DFT results

According to r2SCAN, decohesion between adjacent (10-11) planes in hexagonal N1 Ta1 (P-62m, hexagonal) (ε-phase, interplanar spacing at the cut 0.53 Å, symmetric N termination) (remark: r2SCAN probably overstates the clean faces' magnetism) has a max. atomic magnetic moment (rigid opening displacement δ = 1.4 Å) of 0.14 μB, a max. atomic magnetic moment (rigid opening displacement δ = 1.9 Å) of 0.17 μB, a max. atomic magnetic moment (rigid opening displacement δ = 2.6 Å) of 0.12 μB, a max. atomic magnetic moment (rigid opening displacement δ = 3.6 Å) of 0.11 μB and a largest local moment μ_max in the unrelaxed, widely separated halves of 0.12 μB.

According to optB88-vdW on rev-vdW-DF2 geometries, an ordered monolayer of the phosphonic acid C4H11O3P (R-PO(OH)2 → RPO3H* + ½ H2, R = butyl) on clean (100) facet of ZrN (grafting density 3.82 molecules/nm², 2 per simulation cell) (remark: this kind of calculation missed its lab check; such changes were mostly too negative; noisy by about 0.05 eV) has a work function change upon coating of 0.23 eV.

At the HSE06 at r2SCAN's lattice level, a defect pair of nitrogen-site oxygen and nitrogen-site sulfur in cubic B1 N1 (F-43m, cubic) (charge 0, Cs symmetry, atom: the defect's O, with 3 B as neighbours) shows a largest wavenumber from the one-atom partial Hessian (rest of the lattice frozen) of 819 cm^-1.

According to LAK ΔSCF on r2SCAN geometries, an O atom (neighbours Ga at 1.82 Å (which has 4 O), Ga at 1.94 Å (5 O), Ga at 1.98 Å (6 O); 2.28 Å from the defect) at an O vacancy (charge +2; the missing O was bonded to 3 Ga; nearest metals Ga at 2.1 Å, Ga at 2.1 Å, Ga at 2.2 Å, Ga at 3.1 Å and Ga at 3.1 Å) in amorphous Ga2O3 (remark: not checked against measurements; a learned potential made the glass; without the cell's charged background, about 0.2 eV higher per unit of positive charge) has a ΔBE(O 1s) relative to the O mean in the defect-free film of 0.75 eV.

According to r2SCAN with half a core hole, an O atom (neighbours Ga at 1.87 Å (which has 4 O), Ga at 1.95 Å (4 O), Zn at 2.07 Å (4 O), Zn at 2.16 Å (4 O); 2.89 Å from the defect) at an O vacancy (charge +2; the missing O was bonded to 3 Zn; nearest metals Zn at 2.1 Å, Zn at 2.7 Å, Zn at 2.7 Å, Ga at 3.2 Å and Zn at 3.3 Å) in amorphous Ga-Zn oxide (Ga:Zn = 1:2) (remark: such values missed their lab check; a learned potential made the glass; includes a lasting rearrangement of the glass) has a defect-induced shift of the same atom's O K-edge onset of -0.29 eV and a change in oxygen K-edge X-ray absorption centroid energy from that of the same atom without the defect of -0.24 eV.

According to LAK on r2SCAN geometries, Si3Ge (space group P-4m2) with 4.17% of the Si atoms replaced by Tl (1.5×10²¹ cm⁻³) (ordered-alloy crystal, periodically repeated neutral dopant, C2v site next to 2 Si and 2 Ge, fixed undoped r2SCAN cell, no spin–orbit coupling) (remark: not checked against measurements; another form is close in energy, and other methods may prefer it) has a Fermi level depth below the valence band maximum (undoped host, rigid-band approximation, same hole concentration) of 0.422 eV and an electronic density of states at EF from the undoped band structure, held rigid with the same number of valence band holes of 6e+21 per eV per cm³.

According to harmonic transition-state theory on RPBE//rev-vdW-DF2, the reaction Zr(N(CH3)2)3(Cp)* → Zr(cyclo[CCHCHCHCH])(N(CH3)2)3* + H* on Al-terminated D023-ZrAl3(110) has a log10 of the site-normalized backward rate constant in s⁻¹ at unit coverages, 300 °C of 3.2 and a log10 of the reaction probability per incident gas molecule at 300 °C of -18.3.

According to r2SCAN, Hf on Al's site next to Y on Al's site in alpha-Al2O3 (R-3c) (charge -1) (remark: such values missed their lab check) has an initial-state O 1s core-level shift ΔEB with respect to the perfect crystal for the atom at 1.4 Å from the defect centre of -0.77 eV, an initial-state O 1s core-level shift ΔEB with respect to the perfect crystal for the atom at 2.2 Å from the defect centre of -0.74 eV, an initial-state O 1s core-level shift ΔEB with respect to the perfect crystal for the atom at 2.4 Å from the defect centre of -1.47 eV, an initial-state O 1s core-level shift ΔEB with respect to the perfect crystal for the atom at 2.6 Å from the defect centre of -1.00 eV, an initial-state O 1s core-level shift ΔEB with respect to the perfect crystal for the atom at 2.8 Å from the defect centre of -0.57 eV and an initial-state O 1s core-level shift ΔEB with respect to the perfect crystal for the atom at 2.9 Å from the defect centre of -0.44 eV.

At the r2SCAN on r2SCAN+rVV10 geometries level, a free-standing (011) film of 8 cation layers cut from polar orthorhombic (Pca21) Hf0.5Zr0.5O2 (polar axis c, Hf and Zr in alternate planes, with 2 × (F⁻ added on the positive face and O replaced by F on the negative face) per 37 Å² cell) (remark: not checked against measurements) shows an energy of the parent bulk crystal relative to the bulk monoclinic (P21/c) phase of 54.6 meV per cation.

At the DD-PBE0 level, Cl on O's site in amorphous In-Ga oxide (In:Ga = 2:1) (remark: a learned potential made the glass; not checked against measurements; only 4 of 8 sites gave a value; the sites that gave a value needn't be typical; some of the neutral vacancies are shallow in r2SCAN, and may ionise in a larger cell) shows a standard deviation over sites of the Fermi level, counted upwards from the conduction band minimum, at which the ion takes two electrons and parts into a neutral O vacancy and a distant ion (charge +1) of 0.34 eV.

At the r2SCAN level, a Ga atom (bonded to 4 O; 3.74 Å from the defect) at an O vacancy (charge 0; the missing O was bonded to 4 In; nearest metals In at 1.8 Å, In at 1.9 Å, In at 1.9 Å, In at 3.6 Å and In at 3.7 Å) in amorphous InGaZnO_x (In/Ga/Zn molar ratio 5/1/3) (remark: such values missed their lab check; a learned potential made the glass) shows a C_Q (e²qQ/h) of ⁷¹Ga of -15.6 MHz and an asymmetry parameter of the nuclear quadrupole interaction of 0.64.

At the transition-state theory on PBEsol level, P/MgO(100) (single adatom, bare surface) (remark: the same calculation in r2SCAN+rVV10 missed its lab check on barriers; the prefactor is assumed, and may be tenfold off) shows a per-path rate constant for hopping in the lowest-barrier direction at 25 °C of 3.1e-08 s⁻¹, a per-path rate constant for hopping in the lowest-barrier direction at 100 °C of 0.00047 s⁻¹, a per-path rate constant for hopping in the lowest-barrier direction at 250 °C of 29 s⁻¹ and a per-path rate constant for hopping in the lowest-barrier direction at 400 °C of 14000 s⁻¹.